gaseous AlC3Cl2H9OSi in the saturated vapor over solid Al2(OSiMe3)2Cl4 (molecular crystal, space group P21/c, 2 formula units per primitive cell) was studied in r²SCAN+rVV10//rev-vdW-DF2 (remark: the same calculation in rev-vdW-DF2 missed its lab check on differences between like compounds; melting and decomposition are ignored), where its mole fraction at the temperature giving a vapor pressure of 1 Torr equals 1.4e-14.
gaseous Cu2(C6H6F9O3P)4(O2CCF3)2 in the saturated vapor over solid Cu2(C6H6F9O3P)4(O2CCF3)2 (C6H6F9O3P has SMILES FC(F)(F)COP(OCC(F)(F)F)OCC(F)(F)F) (disordered molecular crystal modeled as ordered, space group P21/c, 2 formula units in the primitive cell) was studied in r²SCAN-D4//rev-vdW-DF2 (remark: the same calculation in rev-vdW-DF2 missed its lab check on differences between like compounds; melting and decomposition are ignored; this method overstates metal-organics' vapor pressures, on average over tenfold; a very soft mode may overstate the entropy and pressure), where its mole fraction at the temperature giving a vapor pressure of 1 Torr equals 0.16.
Within r²SCAN-D4//rev-vdW-DF2, gaseous Ag3(C5HF6N2)3 in the saturated vapor over solid Ag3(C5HF6N2)3 (C5HF6N2 has SMILES FC(F)(F)c1cc(C(F)(F)F)[n-]n1) (disordered molecular crystal modeled as ordered, space group P1̄, 2 formula units in the primitive cell) (remark: the same calculation in rev-vdW-DF2 missed its lab check on differences between like compounds; melting and decomposition are ignored; this method overstates metal-organics' vapor pressures, on average over tenfold; a very soft mode may overstate the entropy and pressure) is found to have a mole fraction at the temperature giving a vapor pressure of 1 Torr of 1.
gaseous GaC6H16N in the saturated vapor over solid Ga2(NiPr2)2H4 (hypothetical molecular crystal isostructural with its aluminum counterpart, space group C2/c, 2 formula units per primitive cell) was studied in r²SCAN-D4//rev-vdW-DF2 (remark: the same calculation in rev-vdW-DF2 missed its lab check on differences between like compounds; melting and decomposition are ignored; this method overstates metal-organics' vapor pressures, on average over tenfold; a very soft mode may overstate the entropy and pressure), where its mole fraction at the temperature giving a vapor pressure of 1 Torr equals 0.0068.
gaseous V2F10 in the saturated vapor over solid VF5 (chain structure, space group Pnma, 8 formula units per primitive cell) was studied in rev-vdW-DF2 (remark: this method missed its lab check on differences between like compounds; melting and decomposition are ignored; this functional's sublimation energies depend on the pseudopotentials), where its mole fraction at the temperature giving a vapor pressure of 1 Torr equals 2.1e-06.
Within r²SCAN+rVV10//rev-vdW-DF2, gaseous In2(C2H6NO)2(Et)4 in the saturated vapor over solid In2(C2H6NO)2(Et)4 (C2H6NO has SMILES NCC[O-]) (molecular crystal, space group P21/c, 2 formula units per primitive cell, hypothetical packing copied from the Al analogue) (remark: the same calculation in rev-vdW-DF2 missed its lab check on differences between like compounds; melting and decomposition are ignored) is found to have a mole fraction at the temperature giving a vapor pressure of 1 Torr of 1.
Within r²SCAN+rVV10//rev-vdW-DF2, gaseous MgC4H10O in the saturated vapor over solid Mg4(OiPr)4(Me)4 (molecular crystal, sp. gr. P2/c, Z(primitive) = 2) (remark: the same calculation in rev-vdW-DF2 missed its lab check on differences between like compounds; melting and decomposition are ignored) is found to have a mole fraction at the temperature giving a vapor pressure of 1 Torr of 7.5e-14.
gaseous Ti2(iPr-amd)2Cl6 in the saturated vapor over solid Ti2(iPr-amd)2Cl6 (molecular crystal, sp. gr. P21/c, Z(primitive) = 2) was studied in PBE0-D4//rev-vdW-DF2 (remark: the same calculation in rev-vdW-DF2 missed its lab check on differences between like compounds; melting and decomposition are ignored; this method overstates metal-organics' vapor pressures, on average over tenfold), where its mole fraction at the temperature giving a vapor pressure of 1 Torr equals 2.5e-09.
gaseous Hf2(NMe2)8 in the saturated vapor over solid Hf2(NMe2)8 (molecular crystal, space group C2/c, 2 formula units per primitive cell) was studied in r²SCAN-D4//rev-vdW-DF2 (remark: the same calculation in rev-vdW-DF2 missed its lab check on differences between like compounds; melting and decomposition are ignored; this method overstates metal-organics' vapor pressures, on average over tenfold; a very soft mode may overstate the entropy and pressure), where its mole fraction at the temperature giving a vapor pressure of 1 Torr equals 1.4e-10.
Within PBE0-D4//rev-vdW-DF2, gaseous FeC8H28N2Si4 in the saturated vapor over solid Fe2(C4H14NSi2)4 (C4H14NSi2 has SMILES C[SiH](C)[N-][SiH](C)C) (crystal of discrete molecules packed in P1̄, 1 f.u. in the primitive cell) (remark: the same calculation in rev-vdW-DF2 missed its lab check on differences between like compounds; melting and decomposition are ignored; this method overstates metal-organics' vapor pressures, on average over tenfold; the crystal's bond lengths may be wrong, to judge by measurements) is found to have a mole fraction at the temperature giving a vapor pressure of 1 Torr of 0.21.
gaseous Ti2(OiPr)6Cl2 in the saturated vapor over solid Ti2(OiPr)6Cl2 (molecular crystal, space group P43212, 4 formula units per primitive cell) was studied in PBE0-D4//rev-vdW-DF2 (remark: the same calculation in rev-vdW-DF2 missed its lab check on differences between like compounds; melting and decomposition are ignored; this method overstates metal-organics' vapor pressures, on average over tenfold; a very soft mode may overstate the entropy and pressure), where its mole fraction at the temperature giving a vapor pressure of 1 Torr equals 1.9e-06.